{"formula": "Nb₂Mn₂₁C₆", "sg": "#225", "xc": "r2SCAN", "niobium 4d occupation number per atom": 4.4, "band center ε_4d − EF of occupied Nb states [eV]": -2.45, "manganese 3d occupation number per atom": 5.7, "band center ε_3d − EF of occupied Mn states [eV]": -2.72, "carbon 2p occupation number per atom": 3.5, "band center ε_2p − EF of occupied C states [eV]": -5.16}